Simulation summary

At the hybrid DFT (HSE06) level, La$_{6}$NiGe$_{2}$S$_{14}$ (P3) shows a calculated band gap of 2.78 eV.
At the r2SCAN shifted to the HSE06 gap + SOC level, Li$_{5}$BiSi$_{2}$O$_{8}$ (C2) shows a refractive index (589 nm, 11° from c) of 1.86, a n(589 nm) at 12° from the a axis of 1.90 and a n (E ∥ b, λ = 589 nm) of 1.92.
According to r2SCAN + SOC, Pb$_{2}$ZnF$_{6}$ (P4$_{2}$/ncm) has a VB spin splitting of 0.00 meV, a spin-splitting parameter α of the valence band of 0.00 eV Å, a CB spin splitting of 0.00 meV and a conduction-band spin-splitting coefficient α of 0.00 eV Å.
At the DFT (r2SCAN) level, Sr$_{2}$PtCu$_{2}$ (Immm) shows a resistivity–mean free path product along the worst axis of 29.1 ×10⁻¹⁶ Ω m².
According to r2SCAN+U, MnFeF$_{4}$ (Pnc2) has a mean atomic volume of 12.6 Å3/atom.
At the r2SCAN+rVV10 level, Ba$_{5}$SbP$_{2}$ (I4/mcm) shows a second-order elastic constant C$_{11}$ of 59.9 GPa, a second-order elastic constant C$_{12}$ of 20.0 GPa, a second-order elastic constant C$_{13}$ of 16.0 GPa, a second-order elastic constant C$_{33}$ of 47.6 GPa, a second-order elastic constant C$_{44}$ of 17.7 GPa and a second-order elastic constant C$_{66}$ of 24.1 GPa.
At the DFT (r2SCAN) level, CeIr$_{5}$ (P6/mmm) shows an ε″ (interband, 0.5 eV) of 148, an ε″ (interband, 0.75 eV) of 90, an ε″ (interband, 1 eV) of 87, an ε″ (interband, 1.25 eV) of 66, an ε″ (interband, 1.5 eV) of 44 and an ε″ (interband, 2 eV) of 24.
At the DFT (r2SCAN) level, Zr$_{4}$In$_{2}$CO (P$\bar{3}$m1) shows a volume-specific absorption cross-section σ$_{abs}$/V of a small sphere in H₂O (400–700 nm) of 17 μm²/μm³ and a volume-specific absorption cross-section σ$_{abs}$/V of a small sphere in H₂O (700–1350 nm) of 4.6 μm²/μm³.
At the hybrid DFT (HSE06) level, Ca$_{4}$N$_{2}$HBr (R$\bar{3}$m) shows a calculated direct gap E$_{g}$^dir of 3.25 eV and a bandgap calculated with spin–orbit coupling (SOC) of 3.25 eV.
At the DFT (r2SCAN) level, LaAg$_{6}$Zn$_{6}$ (Immm) shows an ε″ (interband, 0.5 eV) of 110, an ε″ (interband, 0.75 eV) of 75, an ε″ (interband, 1 eV) of 50, an ε″ (interband, 1.25 eV) of 31, an ε″ (interband, 1.5 eV) of 25 and an ε″ (interband, 2 eV) of 14.
According to DFT (r2SCAN), AgPtF$_{6}$ (C2/m) has a VB1–VB2 splitting in the spin channel of the VBM of 0.08 eV.
According to r2SCAN+rVV10 shifted to the HSE06 gap, C$_{20}$H$_{12}$FeN$_{8}$Pd (P$\bar{1}$) has a refractive index n (λ → ∞) of 1.95, an ε$_{inf}$ of 3.81, a refractive index at 589 nm of 2.05, a long-wavelength birefringence of 0.426, a Δn(589 nm) of 0.544 and an Abbe coefficient of 10.
At the r2SCAN+rVV10 level, Na$_{2}$BaAs$_{4}$ (C2/c) shows a conduction-band effective mass at 21° from [101] of 0.27 m₀, an electron effective mass at 27° from the c axis of 0.60 m₀ and a m$_{e}$* along b of 0.86 m₀.
At the r2SCAN+rVV10 shifted to the HSE06 gap level, SiBr$_{2}$F$_{10}$ (P2$_{1}$/c) shows a refractive index n (λ → ∞) of 1.61, an ε$_{inf}$ of 2.58, a refractive index at 589 nm of 1.63, a long-wavelength birefringence of 0.222, a Δn(589 nm) of 0.238 and an Abbe coefficient of 39.
According to DFT (r2SCAN), YRuIrSi$_{2}$ (I$\bar{4}$m2) has an Y 4d partial density of states at the Fermi level per eV per Y atom of 0.44, a Ru 4d partial density of states at the Fermi level per eV per Ru atom of 0.36, an Ir 5d partial density of states at the Fermi level per eV per Ir atom of 0.20 and a Si 3p partial density of states at the Fermi level per eV per Si atom of 0.13.
At the DFT (r2SCAN) level, Zr$_{3}$RuO (Cmcm) shows a real relative permittivity (n² − k²) at 633 nm of 3.3 and an imaginary dielectric function ε$_{2}$(633 nm) of 21.